crystal  space group  case  functional  remark  surface energy [J/m²]
(001) C49 TiSi2 surface  Cmcm  thickness t = 8.9 Å  PBE  doubtful: it includes the strain energy of another functional's geometry  1.6